{"formula": "Bi3 Sb1 Te6", "sg": "R3m, No. 160", "xc": "PET-MAD-S 1.6+D3(BJ) (machine-learned potential)", "volume [Å^3/atom]": 34.5}
{"formula": "Al1 In3 N2 Sb2", "sg": "Pmm2, No. 25", "case": "-2.4% uniaxial strain along [010], other dimensions held", "xc": "PET-MAD-S 1.6 (machine-learned potential)", "energy difference ΔE with respect to the unstrained lattice [meV per atom]": 4.462, "axial stress under uniaxial loading (tensile positive) [GPa]": -2.757}
{"formula": "LiBiGe2O6", "sg": "P4/mmm", "case": "at 6 GPa", "xc": "DFT (PBE)", "theoretical band gap [eV]": 0.92}
{"formula": "Cu1 O1 S1 Sr1", "sg": "Pmmm, No. 47", "xc": "DFT (PBE)", "volume [Å^3/atom]": 18.5}
{"formula": "Cs2RbCl3", "sg": "I4/mmm", "xc": "DFT (PBE)", "unit cell dimension a [Å]": 4.930, "c-axis length [Å]": 20.85, "mass per unit volume [g/cm³]": 3.000, "mean nearest-neighbour (NN) spacing [Å]": 3.419}
{"formula": "Cr1 O4 W1", "sg": "P4̄2₁m, No. 113", "case": "+1.5% biaxial strain in the (110) plane", "xc": "DFT (PBEsol)", "remark": "doubtful: the gap is so narrow that the bands may be crossed or inverted", "theoretical band gap [eV]": 0.09}
{"formula": "B2Al2N3P", "sg": "Pm", "xc": "PBE+D3(BJ)", "remark": "doubtful", "effective mass of electrons [m_0]": 0.47}
{"formula": "In3 S2 Sb1 Se4", "sg": "Cm, No. 8", "case": "+1% uniaxial strain along [100]", "xc": "PBE+D3(BJ)", "effective mass of electrons [m_0]": 0.13}